With DFT-r2SCAN, we obtain for a Zn atom (bonded to 5 O; 3.18 Å from the defect) at an O vacancy (charge +2; the missing O was bonded to 2 In and 2 Zn; nearest metals Zn at 2.3 Å, Zn at 2.3 Å, In at 2.7 Å, In at 3.0 Å and Zn at 3.0 Å) in amorphous In-Zn oxide (In:Zn = 1:2) (remark: not checked against measurements; a learned potential made the glass; without the cell's charged background, about 0.2 eV higher per unit of positive charge; with the core hole its sign may differ) a Zn 1s binding energy shift without final-state effects, relative to the Zn average in the defect-free film of 0.05 eV and an initial-state Zn 1s core-level binding energy shift relative to the same atom in the defect-free structure of 0.04 eV.

Calculations on a C atom (in a molecule with no bond to the surface; bonded to 2 H and 2 C; one of 2 alike) of intact adsorbed butanal on hydroxylated α-Al2O3(0001), with 15.3 bridging OH per nm² (coverage 0.73 per nm²) with HSE06 ΔSCF on r2SCAN+rVV10 geometries (remark: not checked against measurements) yield a core-level C 1s binding-energy shift (relative to C bonded to 2 H and 2 C in gaseous butanal, a mean over 2 such atoms) of -1.09 eV.

With LAK on r2SCAN geometries, we obtain for an O atom (bonded to 2 Ga and 1 Zn; to 2 Ga and 2 Zn without the defect; 3.08 Å from the defect) at an O vacancy (charge +2; the missing O was bonded to 1 Ga and 2 Zn; nearest metals Ga at 1.9 Å, Zn at 2.6 Å, Zn at 3.0 Å, Ga at 3.0 Å and Zn at 3.6 Å) in Ga-Zn-O in the amorphous phase (Ga:Zn at. ratio 1:2) (remark: such values missed their lab check; a learned potential made the glass) a C_Q(¹⁷O) of 5.12 MHz.

With r2SCAN+rVV10, we obtain for niobium cluster containing 4 atoms, supported on aluminum(111) (most stable three-dimensional or standing geometry) a shortest intracluster Nb–Nb distance of 2.26 Å, a shortest distance to a surface Al atom of 2.54 Å, a Hirshfeld-partitioned net spin moment on the supported cluster of 0.0 Bohr magnetons and an adhesion energy from a single-point free-cluster reference at the supported geometry (positive if bound) of 8.55 eV.

Calculations on magnesium cluster (n = 2) on a monolayer MoSe₂ support (adsorbed without reacting with the surface) with r2SCAN+rVV10 (remark: this method missed its lab check) yield an energy of the heaped or upright form relative to the flat-lying form of 0.35 eV.

Calculations on a gain peak (mostly the bend of OH bonded to Hf and Si) in the infrared difference spectrum (after less before, reacting groups only, field normal to the surface, 20 cm-1 line width) of the step O-HfBr3* + H → O-HfBr2* + HBr (earlier: HfBr4 binds at O-H and loses Br as HBr) on alpha-cristobalite SiO₂ (101) surface carrying 4.9 × 10¹⁴ single silanols/cm² (A_cell = 1.6 nm²) with r2SCAN+rVV10 (remark: not checked against measurements; the product may have lower forms) yield an IR intensity increase ΔI per cell, as one line of the same peak height of 120 km/mol.

With HISS, we obtain for an O vacancy near the interface of SiO2 on Si(001) (0.1 Å into the Si from interface 1, total charge 0, reaction: Si-Si + HCl → Si-Cl + H-Si) (remark: one path at one site in one model; not checked against measurements) an initial-state energy relative to the isolated neutral site and gas-phase HCl of 0.05 eV, a relative energy of the transition state (zero: separated neutral site and HCl gas molecule) of 1.37 eV and an EFS relative to neutral site + HCl(g) of 0.30 eV.

Calculations on the hydrogen interstitial (Hᵢ) in tetragonal zirconium orthosilicate [#141] (charge 0, spin 1/2, about C1 symmetry, nucleus: O with 1 Si at 1.61 Å and 2 Zr at 2.16 to 2.19 Å, 2.16 Å from the atom with the most spin) with DFT-HSE06 (remark: this charge is never the stable one) yield a principal component of A(¹⁷O) with the smallest absolute value of 1.06 MHz, an oxygen-17 hyperfine interaction tensor eigenvalue with the middle absolute value of 7.67 MHz, a ¹⁷O A-tensor eigenvalue of largest magnitude of 8.12 MHz and a core spin-polarisation contribution to A_iso(¹⁷O) of 0.92 MHz.

Calculations on the reaction I(g) → I(surface) on initially bare Rh(111), after adsorbing 5.4 I per nm² (0.75 nm² cell) with RPBE//r2SCAN+rVV10 (remark: r2SCAN+rVV10 missed its lab check; r2SCAN+rVV10's magnetism here may be an artefact) yield a mean ΔE_rxn from zero up to this coverage of -2.46 eV.

Calculations on V_In near the interface of coherently strained In₀.₅Ga₀.₅As on InP(001) (8.1 Å into the In₀.₅Ga₀.₅As from interface 1, site bonded to 4 As) with TASK (remark: one site in one model; a metastable level in HSE06; the defect moves or rebonds away from this site; not converged with the cell's size; the same calculation in HSE06 missed its lab check) yield an energy of the +1/0 transition level relative to the valence-band edge of In₀.₅Ga₀.₅As of 0.72 eV.

Calculations on a Ga atom (bonded to 5 O; 2.38 Å from the defect) (the lower in coupling of 2 such) at interstitial H (charge +1; as a hydroxyl; nearest metals Ga at 2.4 Å, Ga at 2.4 Å, Zn at 2.4 Å, Ga at 2.8 Å and Zn at 3.1 Å) in amorphous 1:4:1 indium-gallium-zinc oxide with DFT-r2SCAN (remark: such values missed their lab check; a learned potential made the glass) yield a ⁷¹Ga NMR quadrupolar coupling parameter C_Q of -8.5 MHz and a quadrupolar asymmetry of 0.86.

Calculations on an O atom (bonded to 1 In and 2 Ga; 2.75 Å from the defect) at an O vacancy (charge 0; the missing O was bonded to 2 Ga and 2 Zn; nearest metals Zn at 1.5 Å, Ga at 1.5 Å, Zn at 2.3 Å, Ga at 2.3 Å and Ga at 3.5 Å) in amorphous In-Ga-Zn oxide (In:Ga:Zn = 1:3:2) with DFT-r2SCAN (remark: not checked against measurements; a learned potential made the glass; with the core hole its sign may differ) yield an O 1s binding energy shift without final-state effects, relative to the O average in the defect-free film of -0.12 eV and an initial-state O 1s core-level binding energy shift relative to the same atom in the defect-free structure of -0.24 eV.

Calculations on the aqueous ligand substitution [SnCl₂(H₂O)] + Cl⁻ → [SnCl₃]⁻ + H₂O with ωB97M-V/C-PCM//B3LYP-D4 with no outer waters (remark: the same calculation in ωB97M-V/SMD missed its lab check) yield a log10 of the complex formation constant at 25 °C of 7.9.

With RPBE//rev-vdW-DF2, we obtain for the reaction CH2C* → CH2* + C* on Al/Cu-terminated η2-CuAl(001) (axes b < c < a) a reaction barrier measured from the adsorbed reactant of 2.12 eV.

With DFT-HSE06, we obtain for F on P's site in zinc-blende BP [F-43m] (charge -1, 1 unpaired electron, F relaxed off the site) (remark: from a small supercell, whose images affect the defect strongly) an on-site force constant of F along the softest direction of 3.5 eV/Å², an on-site IFC of F (intermediate axis) of 3.6 eV/Å² and a largest eigenvalue of the on-site force-constant matrix of F of 28.4 eV/Å².

With DFT-r2SCAN, we obtain for C on O's site next to Si on Hf's site in HfO2 [Pca21] (charge +4, at a 4-fold site of O, C1 symmetry, local vibrational mode: the 4th highest of 5) (remark: its lab check passed, but had no case like this) a harmonic frequency ω of 881 cm⁻¹, a harmonic LVM frequency (defect carbon as ¹³C instead of ¹²C) of 878 cm⁻¹ and a harmonic vibrational frequency with silicon-30 substituted for the defect's silicon-28 atom of 874 cm⁻¹.